Ba4Cr2US9 (P321) | r2SCAN+rVV10 | mean Bader charge (Ba): 1.50 e | mean Bader charge (Cr): 1.39 e | mean Bader charge (U): 2.04 e | mean Bader charge (S): -1.20 e
Cr1 La2 S6 V1 (P21/c) | r2SCAN | mean Bader charge (La): 1.95 e | mean Bader charge (Cr): 1.41 e | mean Bader charge (V): 1.55 e | mean Bader charge (S): -1.14 e
Cu2InSn2 (C2/c) | r2SCAN | mean Bader charge (Cu): -0.39 e | mean Bader charge (In): 0.36 e | mean Bader charge (Sn): 0.21 e
CoCN2 (P63/mmc) | r2SCAN | mean Bader charge (Co): 1.32 e | mean Bader charge (C): 1.76 e | mean Bader charge (N): -1.54 e
BaCuAl (P4/nmm) | r2SCAN+rVV10 | mean Bader charge (Ba): 0.94 e | mean Bader charge (Cu): -2.09 e | mean Bader charge (Al): 1.15 e
SrAuZn2Sn (Imm2) | r2SCAN | mean Bader charge (Sr): 1.42 e | mean Bader charge (Au): -1.18 e | mean Bader charge (Zn): -0.08 e | mean Bader charge (Sn): -0.07 e
As4 Hf1 Sc3 (Cmmm) | r2SCAN | mean Bader charge (Sc): 1.65 e | mean Bader charge (Hf): 1.83 e | mean Bader charge (As): -1.70 e
Ba1 Cu1 Ga1 Ge2 (I-4m2) | r2SCAN | mean Bader charge (Ba): 1.23 e | mean Bader charge (Cu): -0.12 e | mean Bader charge (Ga): 0.12 e | mean Bader charge (Ge): -0.61 e
At1 Mo1 Se4 (P-1) | r2SCAN+rVV10 | mean Bader charge (Mo): 1.20 e | mean Bader charge (Se): -0.25 e | mean Bader charge (At): -0.22 e
Br6 Li1 Na1 Th1 (P-31c) | r2SCAN+rVV10 | mean Bader charge (Na): 0.88 e | mean Bader charge (Li): 0.91 e | mean Bader charge (Th): 2.47 e | mean Bader charge (Br): -0.71 e
ZrRhIrSn (I-4m2) | r2SCAN | mean Bader charge (Zr): 1.70 e | mean Bader charge (Rh): -0.79 e | mean Bader charge (Ir): -1.35 e | mean Bader charge (Sn): 0.43 e
Mg5 Sc1 Y6 (Immm) | r2SCAN | mean Bader charge (Y): 0.94 e | mean Bader charge (Sc): -1.86 e | mean Bader charge (Mg): -0.75 e
Br4 Cs1 Mn1 Na1 (P21/m) | r2SCAN+U+rVV10 | mean Bader charge (Cs): 0.86 e | mean Bader charge (Na): 0.89 e | mean Bader charge (Mn): 1.28 e | mean Bader charge (Br): -0.75 e
Fe5 Ir1 Pt4 (Pmmm) | r2SCAN | mean Bader charge (Fe): 0.81 e | mean Bader charge (Ir): -0.76 e | mean Bader charge (Pt): -0.83 e
Ba1 Ge2 Ni5 (Immm) | r2SCAN | mean Bader charge (Ba): 1.15 e | mean Bader charge (Ni): -0.17 e | mean Bader charge (Ge): -0.15 e
Ba6 In1 Mg5 (Immm) | r2SCAN | mean Bader charge (Ba): 0.94 e | mean Bader charge (Mg): -0.82 e | mean Bader charge (In): -1.56 e
Al3 Er2 Ge4 (Cmce) | r2SCAN | mean Bader charge (Er): 1.57 e | mean Bader charge (Al): 1.52 e | mean Bader charge (Ge): -1.92 e
NiPd3Cu4 (P4/mmm) | r2SCAN | mean Bader charge (Ni): 0.08 e | mean Bader charge (Pd): -0.28 e | mean Bader charge (Cu): 0.19 e
C13H10BrNO2 (P-1) | r2SCAN+rVV10 | mean Bader charge (C): 0.16 e | mean Bader charge (H): 0.18 e | mean Bader charge (O): -1.21 e | mean Bader charge (N): -1.34 e | mean Bader charge (Br): -0.10 e
Ta3Mn8Ga (P3m1) | r2SCAN | mean Bader charge (Ta): 0.73 e | mean Bader charge (Mn): -0.26 e | mean Bader charge (Ga): -0.13 e
As2 Gd1 Pd3 (C2/m) | r2SCAN | mean Bader charge (Gd): 1.70 e | mean Bader charge (Pd): -0.30 e | mean Bader charge (As): -0.40 e
BaZn2GaSn (I4mm) | r2SCAN | mean Bader charge (Ba): 1.22 e | mean Bader charge (Zn): -0.09 e | mean Bader charge (Ga): -0.40 e | mean Bader charge (Sn): -0.64 e
Ni2Rh3Pt8 (P-1) | r2SCAN | mean Bader charge (Ni): 0.49 e | mean Bader charge (Rh): 0.17 e | mean Bader charge (Pt): -0.19 e
As2 Ge1 Pd8 (C2/m) | r2SCAN | mean Bader charge (Pd): -0.11 e | mean Bader charge (Ge): 0.51 e | mean Bader charge (As): 0.17 e